First-principles data

compound	space group	case	method	remark	result
Mo4CoGaSe5S3	Cm	-	r2SCAN	-	formation energy from the elements -0.62 eV per atom
MgHg3Zn2S6	Cm	-	HSE06	-	unit-cell parameter a 14.96 Å; b 4.022 Å; c lattice constant 9.619 Å
arsenic trioxide	C2	2D sheet, 1 layer	rVV10	-	me* 2.19 m₀
Cu4Te2S	P21/m	neutral N interstitial (N_{i}), 28-atom cell, from the pure elements	AM05	doubtful: it includes the strain energy of another functional's geometry	formation enthalpy 1.48 eV
Ge5Si2C9	Pm	-	GFN1-xTB (tight binding)	-	density of states N(E) averaged over approximately EF ± 0.4 eV 0.217 states/eV per atom
Ba2Zn4Ga3Si	P-4m2	-	r2SCAN	-	density of states N(E) averaged over approximately EF ± 0.4 eV 0.428 states/eV per atom
IrCo2Ni	P-6m2	-	r2SCAN	-	formation energy from the elements 0.04 eV per atom
CdHg4SSe4	I-4m2	(100) surface, 6.4 Å film	PBEsol	-	electron affinity (EA) 4.56 eV